First-principles data

Calculations on CuGeSTe (space group R3m, no. 160) with PET-OMat-S (machine-learned potential) yield a volume of 20.0 Å³ per atom.
Calculations on Na2HCl (space group R-3m, no. 166) (+1% biaxial strain parallel to (0001)) with PET-MAD-S 1.6 (machine-learned potential) yield a volume of 18.8 Å³ per atom.
Calculations on a 2D sheet of SnSiS2Se2 (isotropic in-plane strain of +1.5%) with r2SCAN+D3(BJ) (remark: doubtful) yield an electron affinity of 5.87 eV.
Calculations on GeSiN2O (space group P2_1, no. 4) (+2% biaxial strain parallel to (100)) with MACE-MPA-0 (machine-learned potential) yield a volume of 13.6 Å³ per atom.